Calculated properties

formula  symmetry  theory  mean Bader effective charge Q_B of Ag [e]  mean Bader effective charge Q_B of La [e]  mean Bader effective charge Q_B of C [e]  mean Bader effective charge Q_B of O [e]  mean Bader effective charge Q_B of N [e]  mean Bader effective charge Q_B of H [e]
LaAg3(CN)6·3H2O  P63/mcm  r2SCAN+rVV10  0.46  2.35  0.86  -1.25  -1.49  0.63